First-principles data

Task: estimate the PBEsol result for a single Fe adatom at an A step (with a square microfacet) of Ru(0001).
Answer: energy change on moving from the terrace to the foot of the step -1.014 eV

Task: estimate the optB88-vdW//rev-vdW-DF2 result for the cleavage of one Br atom from adsorbed SiBr2Cl to form SiBrCl* and Br* on the Sc/Si termination of ScSi(010) (axes chosen so that c < a < b) (remark: not checked against measurements).
Answer: ΔE_rxn (species adsorbed separately) -1.32 eV